tetragonal copper indium diselenide (110) covered by triclinic calcium pyrovanadate (001) by r²SCAN+rVV10 => interfacial work of separation 0.420 J/m2, shortest nearest-neighbor distance across the interface 2.06 Å, interface dipole -1.10 eV
rhombohedral antimony telluride (0001)/rhombohedral CaPdF6(01-12) heterojunction by r²SCAN+rVV10 with HSE06 band edges => band offset VBM(Sb2Te3) − VBM(CaPdF6) 3.98 eV, band offset CBM(Sb2Te3) − CBM(CaPdF6) -0.242 eV